Relaxed structures from a DFT study of these cases:
- a Ga dangling bond (backed by two As and one O) with added NH2 near the interface of Al2O3 on cation-terminated In0.5Ga0.5As(001)
- a Ga dangling bond (backed by two As and one O) near the interface of Al2O3 on cation-terminated In0.5Ga0.5As(001)

They can include metastable forms and reference structures, such as a clean host or a free molecule. Learned potentials proposed many of the starting structures, and made any amorphous part.

A periodic cell (Al58As48Ga28H3In28NO98), relaxed in r2SCAN:
264
Lattice="11.849 0 0 0 11.7451 0 0.4268 0.5867 31.418" pbc="T T T"
In 0.439 0.117 0.032
In 6.554 5.633 0.006
Ga 9.079 3.117 0.105
O 7.899 10.574 0.108
In 11.434 6.577 0.268
Ga 2.57 3.304 0.37
In 6.174 0.018 0.456
Ga 2.908 9.178 0.847
Ga 8.984 9.254 0.842
As 4.374 4.728 1.483
As 7.642 1.798 1.67
As 10.238 4.706 1.666
As 1.542 7.474 1.819
As 7.524 7.465 1.753
As 1.581 1.639 1.899
As 10.545 10.771 1.883
As 4.418 10.64 2.006
In 5.908 3.256 3.074
Ga 9.018 0.35 3.231
In 11.838 3.229 3.181
Ga 3.081 6.073 3.171
Ga 8.875 6.071 3.25
In 5.986 8.963 3.289
In 0.076 9.11 3.32
Ga 2.994 0.346 3.413
As 1.682 4.637 4.641
As 7.63 10.533 4.631
As 4.455 1.798 4.727
As 10.28 1.819 4.749
As 7.509 4.621 4.691
As 4.327 7.572 4.722
As 10.293 7.567 4.68
As 1.684 10.533 4.802
In 6.034 0.242 6.14
In 0.092 6.129 6.129
Ga 8.957 9.07 6.139
In 11.892 0.302 6.178
Ga 3.036 3.221 6.167
Ga 8.9 3.223 6.202
In 5.975 6.133 6.174
Ga 3.027 9.065 6.231
As 1.672 1.756 7.635
As 4.383 4.674 7.65
As 10.318 4.681 7.62
As 7.582 7.626 7.621
As 4.42 10.549 7.639
As 10.305 10.541 7.621
As 7.58 1.723 7.661
As 1.651 7.596 7.655
Ga 3.038 0.276 9.089
Ga 8.962 0.258 9.108
In 5.987 3.211 9.12
In 11.908 3.211 9.11
Ga 3.028 6.137 9.105
Ga 8.967 6.162 9.076
In 5.995 9.08 9.125
In 11.893 9.079 9.105
As 1.65 10.561 10.546
As 4.391 1.74 10.575
As 10.331 1.72 10.582
As 1.648 4.706 10.57
As 7.61 4.704 10.554
As 4.406 7.576 10.576
As 10.325 7.589 10.583
As 7.604 10.541 10.583
In 6.041 0.313 12.038
Ga 3.018 3.236 12
Ga 8.981 3.24 12.012
Ga 8.953 9.048 12.036
Ga 2.996 9.051 11.969
In 11.929 0.261 12.08
In 6.038 6.152 12.081
In 11.929 6.152 12.097
As 4.387 10.513 13.359
As 1.648 1.83 13.487
As 7.624 1.826 13.494
As 4.405 4.661 13.488
As 10.307 10.492 13.502
As 10.351 4.647 13.554
As 7.646 7.598 13.582
As 1.66 7.66 13.552
Ga 3.071 0.285 14.747
Ga 8.991 0.308 14.891
Ga 3.051 6.136 14.931
In 5.986 9.157 14.9
In 5.964 3.208 15.015
In 11.93 3.229 15.116
Ga 9.015 6.079 15.069
In 11.805 9.008 15.075
As 1.61 10.719 16.209
As 4.5 1.476 16.331
As 7.463 10.784 16.307
As 4.5 7.576 16.377
As 10.374 1.587 16.501
As 7.644 4.556 16.529
As 1.772 4.728 16.487
As 10.381 7.45 16.685
Ga 2.911 9.076 17.405
Ga 8.771 9.139 17.498
Ga 3.08 2.926 17.62
In 6.428 6.47 17.789
In 0.439 0.496 18.031
Ga 8.89 2.836 18.002
O 1.538 8.026 18.147
In 6.097 0.415 18.289
In 0.506 6.211 18.308
O 7.389 8.191 18.386
O 1.632 2.142 18.575
O 7.875 1.508 18.923
O 4.356 3.347 18.926
H 9.661 3.729 19.01
O 2.836 10.046 19.084
O 8.774 10.19 19.121
O 3.392 6.038 19.493
O 4.35 0.721 19.597
Al 1.378 9.012 19.583
O 5.752 10.276 19.673
O 0.751 4.641 19.756
Al 4.605 4.854 19.769
O 6.093 5.853 19.778
Al 7.247 9.324 19.759
O 11.526 9.355 19.826
O 11.706 11.779 19.969
Al 1.178 2.973 20.065
Al 10.226 10.666 20.131
Al 4.064 10.808 20.147
O 11.82 6.976 20.462
Al 4.402 2.265 20.572
Al 8.056 1.487 20.744
O 11.502 2.517 20.821
O 6.309 2.211 20.888
O 2.296 8.34 20.939
Al 3.131 6.833 20.978
O 9.62 0.506 21.116
O 2.632 2.95 21.075
Al 0.494 5.529 21.243
O 7.235 8.229 21.188
Al 6.236 6.733 21.347
Al 11.044 8.359 21.332
O 4.794 4.037 21.353
O 9.63 9.559 21.41
O 8.608 3.109 21.493
Al 11.474 0.868 21.653
O 3.236 10.634 21.804
Al 6.746 3.701 21.894
O 7.385 11.934 21.907
Al 10.336 3.296 21.95
O 2.16 5.68 21.977
O 4.587 6.958 21.964
O 4.336 1.22 22.174
O 11.003 4.921 22.232
O 6.969 5.452 22.337
O 1.3 0.938 22.405
Al 3.101 4.096 22.423
O 9.94 7.405 22.467
Al 8.536 8.567 22.489
O 0.377 9.068 22.516
Al 2.195 9.265 22.463
Al 6.022 1.102 22.594
Al 9.019 11.505 22.806
Al 2.921 12.114 22.847
O 10.903 11.455 23.039
O 11.062 2.318 23.25
O 6.561 2.709 23.345
Al 10.328 6.043 23.489
O 1.652 3.758 23.607
O 2.917 8.115 23.628
O 4.197 4.783 23.656
O 8.589 9.973 23.666
Al 1.106 2.065 23.82
Al 3.84 6.579 23.778
O 7.646 7.691 23.819
Al 11.847 10.233 23.819
O 8.877 1.186 23.94
Al 7.33 5.988 24.021
O 1.832 10.345 24.066
O 8.997 5.175 24.222
O 6.212 0.461 24.349
O 2.837 1.289 24.393
O 11.804 6.367 24.439
Al 7.365 1.783 24.589
Al 1.233 5.111 24.736
O 5.314 6.809 24.717
Al 10.363 1.676 24.898
Al 8.214 8.939 25.089
Al 2.444 8.993 25.097
Al 5.069 4.699 25.205
O 6.838 4.795 25.229
O 2.682 5.945 25.25
O 11.061 9.557 25.236
O 12.144 1.481 25.268
O 6.391 9.533 25.375
O 9.512 7.556 25.539
Al 8.569 4.139 25.696
Al 11.445 7.774 25.703
O 10.268 3.361 25.771
Al 6.099 11.217 25.813
Al 3.723 1.48 25.941
O 4.628 3.073 25.903
Al 5.432 8.152 25.882
O 7.851 2.522 26.062
O 1.286 8.322 26.213
O 3.769 8.752 26.214
O 9.777 0.491 26.25
O 1.083 4.307 26.321
O 4.593 11.768 26.508
O 8.631 9.685 26.689
Al 10.321 10.511 26.694
Al 0.814 1.072 26.883
O 4.588 5.385 26.886
Al 2.677 5.11 27.029
Al 9.412 6.642 27.044
O 11.176 6.566 27.044
Al 11.453 3.659 27.078
O 6.6 7.474 27.082
O 12.134 11.195 27.069
O 2.457 1.529 27.209
O 8.753 5.033 27.245
O 6.986 12.012 27.164
Al 8.479 1.26 27.341
Al 2.635 8.102 27.597
Al 4.918 3.664 27.659
O 11.552 2.069 27.867
O 1.954 6.456 27.982
Al 7.66 8.826 28.024
Al 5.626 6.333 28.127
O 3.202 3.854 28.244
O 10.859 9.437 28.198
O 5.022 2.063 28.284
Al 5.459 12.081 28.312
Al 12.144 6.199 28.439
O 4.194 7.564 28.415
O 8.823 2.644 28.531
O 6.297 4.609 28.479
O 8.894 7.447 28.459
O 6.092 9.714 28.454
Al 12.236 10.417 28.617
Al 8.043 4.204 28.706
O 11.755 4.495 28.68
O 1.997 9.543 28.684
O 9.247 12.025 28.781
Al 3.207 2.038 28.921
Al 10.546 1.409 29.208
O 3.801 11.918 29.178
Al 10.022 8.463 29.448
Al 5.217 8.569 29.436
O 8.468 9.485 29.511
O 6.21 7.115 29.746
O 11.468 7.178 29.673
O 11.713 11.744 29.726
Al 3.064 10.499 29.753
Al 8.093 11.142 29.761
O 6.557 12.043 29.816
O 1.631 2.098 29.891
Al 0.604 3.521 30.016
O 8.328 4.731 30.432
H 5.004 3.091 30.467
O 10.857 2.671 30.571
O 4.196 9.382 30.59
N 4.078 2.728 30.674
O 1.463 4.638 31.066
H 4.222 1.894 31.24
O 10.46 8.778 31.183
O 2.159 10.808 31.234

A periodic cell (Al58As48Ga28H3In28NO98), relaxed in r2SCAN:
264
Lattice="11.849 0 0 0 11.7451 0 0.4268 0.5867 31.418" pbc="T T T"
In 6.58 5.665 0.018
In 0.461 0.102 0.086
Ga 9.144 3.136 0.095
O 7.833 10.668 0.194
In 11.395 6.728 0.302
In 5.925 0.365 0.377
Ga 2.808 3.162 0.508
Ga 2.958 9.21 0.883
Ga 8.932 9.348 0.857
As 4.456 4.75 1.537
As 10.31 4.736 1.64
As 7.701 1.808 1.65
As 1.578 7.498 1.823
As 7.567 7.476 1.764
As 10.568 10.771 1.91
As 1.626 1.592 1.954
As 4.49 10.653 2.014
In 6.006 3.268 3.088
Ga 9.04 0.373 3.225
In 0.042 3.244 3.168
Ga 3.111 6.085 3.183
Ga 8.926 6.074 3.246
In 6.027 8.979 3.284
In 0.118 9.118 3.342
Ga 3.046 0.285 3.441
As 1.72 4.641 4.647
As 7.668 10.544 4.635
As 4.498 1.801 4.71
As 10.317 1.838 4.739
As 7.568 4.64 4.714
As 4.364 7.588 4.723
As 10.328 7.573 4.687
As 1.71 10.527 4.846
In 6.063 0.251 6.137
In 0.124 6.129 6.133
Ga 8.987 9.08 6.141
In 11.914 0.319 6.181
Ga 3.083 3.215 6.159
Ga 8.947 3.229 6.211
In 6.005 6.144 6.174
Ga 3.06 9.055 6.25
As 1.706 1.763 7.634
As 4.417 4.677 7.648
As 10.355 4.687 7.632
As 7.612 7.634 7.624
As 10.333 10.549 7.625
As 4.452 10.553 7.643
As 7.613 1.726 7.661
As 1.68 7.589 7.668
Ga 3.065 0.277 9.086
Ga 8.986 0.26 9.111
In 6.016 3.21 9.115
In 11.942 3.211 9.114
Ga 3.057 6.13 9.109
Ga 8.993 6.165 9.076
In 6.021 9.083 9.127
In 11.919 9.082 9.103
As 1.674 10.563 10.546
As 4.415 1.743 10.573
As 10.356 1.723 10.582
As 1.675 4.705 10.577
As 7.633 4.706 10.553
As 4.43 7.577 10.577
As 10.347 7.594 10.584
As 7.627 10.543 10.587
In 6.058 0.312 12.035
Ga 3.041 3.232 12.001
Ga 9 3.24 12.009
Ga 3.014 9.049 11.967
Ga 8.972 9.047 12.036
In 11.948 0.259 12.077
In 6.057 6.15 12.078
In 11.947 6.152 12.093
As 4.403 10.512 13.357
As 1.665 1.827 13.486
As 7.64 1.826 13.491
As 4.423 4.662 13.489
As 10.324 10.491 13.501
As 10.366 4.649 13.551
As 7.662 7.595 13.582
As 1.676 7.659 13.552
Ga 3.084 0.28 14.744
Ga 9.001 0.304 14.885
Ga 3.063 6.132 14.929
In 5.994 9.147 14.895
In 5.978 3.204 15.011
In 11.941 3.226 15.106
Ga 9.026 6.075 15.066
In 11.815 9.002 15.07
As 1.621 10.712 16.204
As 4.506 1.479 16.329
As 7.469 10.778 16.299
As 4.506 7.572 16.379
As 10.378 1.59 16.491
As 7.653 4.553 16.529
As 1.778 4.724 16.484
As 10.387 7.447 16.684
Ga 2.911 9.066 17.405
Ga 8.766 9.127 17.491
Ga 3.079 2.923 17.618
In 6.428 6.458 17.791
In 0.439 0.495 18.008
Ga 8.893 2.833 17.995
O 1.538 8.017 18.149
In 6.099 0.406 18.272
In 0.504 6.203 18.3
O 7.389 8.179 18.386
O 1.635 2.134 18.578
O 7.872 1.505 18.913
O 4.35 3.35 18.931
H 9.663 3.718 19.011
O 2.832 10.036 19.084
O 8.764 10.181 19.114
O 3.389 6.043 19.505
O 4.35 0.717 19.586
Al 1.374 9.003 19.585
O 5.747 10.266 19.671
O 0.755 4.634 19.756
Al 4.598 4.856 19.776
O 6.088 5.849 19.786
Al 7.24 9.313 19.755
O 11.522 9.347 19.829
O 11.684 11.771 19.938
Al 1.177 2.965 20.065
Al 10.213 10.649 20.116
Al 4.062 10.804 20.137
O 11.815 6.97 20.462
Al 4.406 2.264 20.558
Al 8.05 1.486 20.732
O 11.493 2.511 20.817
O 6.309 2.216 20.879
O 2.288 8.338 20.949
Al 3.129 6.835 20.99
O 9.609 0.5 21.103
O 2.628 2.944 21.083
Al 0.498 5.526 21.238
O 7.225 8.224 21.191
Al 11.034 8.349 21.33
O 4.788 4.038 21.361
Al 6.227 6.729 21.356
O 9.617 9.547 21.403
O 8.602 3.109 21.486
Al 11.453 0.846 21.61
O 3.215 10.636 21.793
Al 10.328 3.297 21.938
Al 6.743 3.701 21.888
O 7.382 11.938 21.905
O 2.158 5.678 21.985
O 4.582 6.954 21.983
O 4.344 1.215 22.148
O 11.001 4.92 22.222
O 6.971 5.449 22.342
O 1.271 0.937 22.367
Al 3.099 4.092 22.429
O 9.928 7.397 22.472
Al 8.524 8.56 22.489
O 0.36 9.057 22.518
Al 2.177 9.266 22.472
Al 6.024 1.106 22.588
Al 9.01 11.501 22.801
Al 2.904 12.138 22.784
O 10.891 11.448 23.015
O 11.031 2.345 23.259
O 6.561 2.712 23.341
Al 10.327 6.03 23.481
O 1.631 3.758 23.603
O 2.896 8.111 23.638
O 4.184 4.774 23.679
O 8.574 9.967 23.663
Al 1.059 2.07 23.776
Al 3.818 6.574 23.793
O 7.631 7.682 23.825
Al 11.823 10.227 23.815
O 8.867 1.168 23.956
Al 7.351 5.973 24.021
O 1.801 10.334 24.075
O 9.004 5.162 24.232
O 6.202 0.474 24.347
O 2.827 1.308 24.321
O 11.781 6.359 24.456
Al 7.36 1.794 24.593
Al 1.211 5.102 24.741
O 5.271 6.805 24.758
Al 10.335 1.696 24.91
Al 8.191 8.937 25.09
Al 2.41 8.987 25.106
O 12.112 1.44 25.214
Al 5.065 4.72 25.23
O 6.836 4.81 25.244
O 11.034 9.552 25.234
O 2.656 5.938 25.262
O 6.368 9.538 25.372
O 9.487 7.564 25.569
Al 8.572 4.151 25.729
Al 11.417 7.762 25.72
Al 3.739 1.474 25.832
O 10.273 3.37 25.821
Al 6.11 11.227 25.812
O 4.65 3.058 25.923
Al 5.403 8.165 25.9
O 7.858 2.531 26.061
O 1.256 8.311 26.226
O 3.736 8.763 26.228
O 9.779 0.51 26.292
O 1.066 4.299 26.325
O 4.6 11.801 26.487
O 8.599 9.713 26.681
Al 10.299 10.51 26.689
Al 0.759 1.038 26.817
O 4.555 5.367 26.92
Al 2.641 5.105 27.035
O 2.419 1.482 27.057
Al 11.461 3.67 27.132
O 11.147 6.557 27.082
Al 9.381 6.673 27.085
O 6.571 7.495 27.101
O 12.126 11.164 27.056
O 6.981 12.044 27.168
O 8.72 5.067 27.27
Al 8.482 1.285 27.384
Al 2.615 8.094 27.608
Al 4.885 3.655 27.689
O 11.594 2.059 27.877
O 1.935 6.452 27.998
Al 7.622 8.892 28.031
Al 5.607 6.342 28.148
O 3.14 3.787 28.212
O 10.817 9.464 28.204
Al 5.452 12.046 28.312
O 4.937 2.06 28.386
O 4.176 7.564 28.426
O 6.02 9.754 28.417
O 8.796 2.69 28.532
O 6.265 4.606 28.508
Al 12.125 6.217 28.484
O 8.853 7.505 28.481
Al 12.226 10.403 28.612
Al 3.098 1.908 28.67
Al 8.021 4.234 28.733
O 11.842 4.489 28.74
O 1.966 9.513 28.705
O 9.25 12.084 28.863
O 3.736 11.875 29.1
Al 10.624 1.389 29.248
Al 5.202 8.585 29.433
Al 9.969 8.522 29.465
O 8.412 9.561 29.521
O 11.433 7.213 29.699
O 11.778 11.745 29.728
O 6.202 7.137 29.755
Al 3.035 10.47 29.768
O 6.518 12.067 29.811
O 1.795 2.053 29.892
Al 8.079 11.222 29.869
Al 0.779 3.505 30.047
H 5.034 2.817 30.344
O 8.358 4.761 30.442
O 10.974 2.663 30.579
O 4.195 9.391 30.595
H 4.047 1.681 30.89
O 1.736 4.499 31.111
N 4.605 2.477 31.205
O 10.429 8.877 31.178
O 2.182 10.812 31.263

A periodic cell (Al58As48Ga28H3In28NO98), relaxed in r2SCAN:
264
Lattice="11.849 0 0 0 11.7451 0 0.4268 0.5867 31.418" pbc="T T T"
In 6.584 5.706 0.032
In 0.492 0.094 0.093
Ga 9.131 3.125 0.088
O 7.845 10.679 0.205
In 5.85 0.396 0.342
In 11.39 6.737 0.3
Ga 2.853 3.167 0.441
Ga 2.957 9.196 0.89
Ga 8.95 9.369 0.859
As 7.685 1.788 1.634
As 10.315 4.73 1.628
As 4.454 4.79 1.57
As 1.575 7.492 1.835
As 7.594 7.494 1.772
As 1.69 1.606 1.913
As 10.587 10.787 1.913
As 4.485 10.659 2.001
In 0.082 3.245 3.13
In 6.025 3.284 3.086
Ga 9.046 0.386 3.217
Ga 3.115 6.106 3.214
Ga 8.945 6.075 3.246
In 6.044 9.001 3.274
In 0.128 9.129 3.346
Ga 3.064 0.296 3.441
As 7.68 10.557 4.634
As 4.514 1.813 4.709
As 10.342 1.854 4.716
As 1.725 4.643 4.651
As 7.583 4.65 4.715
As 4.379 7.618 4.727
As 10.339 7.581 4.688
As 1.72 10.542 4.845
In 6.075 0.261 6.137
In 0.132 6.135 6.134
Ga 8.994 9.086 6.139
In 11.919 0.331 6.176
Ga 3.091 3.219 6.159
Ga 8.97 3.236 6.201
In 6.014 6.156 6.169
Ga 3.071 9.075 6.254
As 1.713 1.768 7.634
As 4.426 4.685 7.643
As 10.365 4.693 7.634
As 7.62 7.641 7.624
As 4.464 10.567 7.647
As 10.342 10.557 7.621
As 7.632 1.735 7.654
As 1.691 7.598 7.664
Ga 3.072 0.285 9.088
Ga 8.995 0.266 9.108
In 6.028 3.216 9.107
In 11.951 3.216 9.115
Ga 3.066 6.137 9.105
Ga 8.999 6.17 9.077
In 6.029 9.088 9.127
In 11.927 9.087 9.099
As 1.68 10.567 10.545
As 10.363 1.727 10.582
As 4.425 1.752 10.57
As 1.683 4.711 10.575
As 7.639 4.71 10.553
As 4.436 7.582 10.576
As 10.355 7.6 10.582
As 7.635 10.549 10.585
In 6.063 0.315 12.032
Ga 3.048 3.237 12
Ga 9.005 3.242 12.008
Ga 3.018 9.052 11.966
Ga 8.977 9.05 12.034
In 11.952 0.261 12.076
In 6.061 6.152 12.078
In 11.952 6.155 12.091
As 4.408 10.514 13.355
As 1.67 1.829 13.484
As 7.643 1.828 13.491
As 4.427 4.664 13.49
As 10.37 4.652 13.549
As 10.328 10.493 13.501
As 7.665 7.598 13.58
As 1.68 7.66 13.552
Ga 3.087 0.28 14.742
Ga 9.001 0.303 14.884
Ga 3.064 6.132 14.93
In 5.994 9.146 14.895
In 5.98 3.204 15.011
In 11.943 3.226 15.104
Ga 9.028 6.076 15.065
In 11.817 9 15.07
As 1.624 10.71 16.201
As 4.506 1.479 16.329
As 7.469 10.776 16.298
As 4.507 7.57 16.381
As 10.378 1.59 16.489
As 7.656 4.552 16.528
As 1.778 4.723 16.485
As 10.387 7.446 16.683
Ga 2.909 9.063 17.406
Ga 8.762 9.123 17.489
Ga 3.075 2.919 17.618
In 6.426 6.451 17.792
In 0.436 0.49 18.003
Ga 8.892 2.83 17.996
O 1.534 8.014 18.149
In 6.095 0.402 18.272
In 0.503 6.198 18.303
O 7.386 8.173 18.385
O 1.63 2.129 18.578
O 7.868 1.502 18.912
O 4.344 3.345 18.933
H 9.662 3.711 19.015
O 2.827 10.032 19.085
O 8.758 10.176 19.113
O 3.38 6.036 19.507
O 4.345 0.711 19.585
Al 1.37 8.998 19.585
O 5.742 10.26 19.67
O 0.747 4.626 19.758
Al 4.59 4.852 19.778
O 6.081 5.843 19.787
Al 7.235 9.307 19.755
O 11.517 9.34 19.831
O 11.678 11.764 19.933
Al 1.17 2.958 20.066
Al 10.208 10.641 20.114
Al 4.057 10.799 20.138
O 11.809 6.962 20.463
Al 4.4 2.259 20.558
Al 8.044 1.48 20.73
O 11.488 2.503 20.821
O 6.303 2.211 20.878
O 2.283 8.332 20.949
Al 3.121 6.827 20.994
O 9.603 0.492 21.1
O 2.621 2.936 21.083
Al 0.489 5.517 21.241
O 7.216 8.217 21.19
Al 11.027 8.341 21.33
O 4.78 4.032 21.363
Al 6.22 6.722 21.358
O 9.609 9.538 21.4
O 8.595 3.101 21.487
Al 11.447 0.835 21.604
O 3.208 10.63 21.794
Al 10.32 3.29 21.94
Al 6.737 3.695 21.889
O 7.377 11.932 21.902
O 2.15 5.669 21.988
O 4.574 6.942 21.986
O 4.338 1.209 22.148
O 10.99 4.913 22.224
O 6.962 5.442 22.345
O 1.263 0.931 22.366
Al 3.091 4.083 22.431
O 9.92 7.389 22.472
Al 8.517 8.551 22.487
O 0.354 9.047 22.519
Al 2.171 9.258 22.473
Al 6.018 1.099 22.585
Al 9.006 11.492 22.798
Al 2.897 12.133 22.782
O 10.887 11.438 23.009
O 11.021 2.344 23.267
O 6.555 2.705 23.34
Al 10.312 6.022 23.483
O 1.621 3.75 23.603
O 2.89 8.101 23.638
O 4.176 4.758 23.686
O 8.567 9.96 23.66
Al 1.045 2.063 23.774
Al 3.811 6.562 23.798
O 7.624 7.675 23.824
Al 11.815 10.218 23.814
O 8.863 1.154 23.956
Al 7.331 5.968 24.028
O 1.792 10.324 24.077
O 8.989 5.158 24.239
O 6.196 0.467 24.343
O 2.818 1.298 24.32
O 11.767 6.35 24.458
Al 7.356 1.785 24.589
Al 1.199 5.095 24.74
O 5.269 6.798 24.754
Al 10.323 1.692 24.917
Al 8.184 8.931 25.088
Al 2.4 8.975 25.106
O 12.101 1.431 25.214
Al 5.055 4.693 25.237
O 6.822 4.8 25.25
O 11.023 9.546 25.233
O 2.644 5.931 25.26
O 6.361 9.531 25.367
O 9.476 7.56 25.573
Al 8.559 4.146 25.736
Al 11.405 7.754 25.72
Al 3.73 1.455 25.831
O 10.263 3.365 25.833
Al 6.11 11.221 25.808
O 4.646 3.034 25.937
Al 5.394 8.159 25.895
O 7.854 2.522 26.054
O 1.244 8.301 26.226
O 3.726 8.748 26.228
O 9.772 0.508 26.302
O 1.057 4.287 26.322
O 4.596 11.785 26.484
O 8.588 9.712 26.678
Al 10.289 10.505 26.687
Al 0.747 1.023 26.813
O 4.537 5.35 26.92
Al 2.628 5.088 27.035
O 2.409 1.456 27.055
Al 11.456 3.66 27.137
O 11.134 6.55 27.084
Al 9.368 6.671 27.089
O 6.554 7.494 27.105
O 12.119 11.151 27.053
O 6.975 12.034 27.169
O 8.699 5.07 27.274
Al 8.47 1.288 27.395
Al 2.606 8.077 27.606
Al 4.865 3.638 27.704
O 11.596 2.047 27.884
O 1.924 6.438 27.996
Al 7.607 8.897 28.029
Al 5.59 6.335 28.148
O 3.12 3.762 28.209
O 10.804 9.461 28.202
Al 5.443 11.995 28.31
O 4.917 2.033 28.407
O 4.164 7.552 28.43
O 5.993 9.761 28.405
O 8.734 2.693 28.533
O 6.238 4.605 28.514
Al 12.113 6.211 28.486
O 8.839 7.509 28.482
Al 12.224 10.383 28.607
Al 3.08 1.86 28.672
Al 7.993 4.242 28.739
O 11.837 4.481 28.741
O 1.957 9.489 28.707
O 9.256 12.095 28.88
O 3.721 11.84 29.089
Al 10.656 1.356 29.265
Al 5.192 8.58 29.428
Al 9.954 8.525 29.465
O 8.395 9.569 29.517
O 11.421 7.21 29.698
O 11.803 11.726 29.73
O 6.199 7.141 29.753
Al 3.023 10.444 29.775
O 6.508 12.047 29.808
O 1.81 2.046 29.913
Al 8.083 11.232 29.887
Al 0.786 3.499 30.043
H 4.858 2.492 30.149
O 8.335 4.766 30.45
O 10.98 2.654 30.575
O 4.191 9.375 30.601
N 4.893 2.775 31.137
H 5.595 3.515 31.107
O 1.763 4.501 31.083
O 10.429 8.889 31.17
O 2.168 10.776 31.269
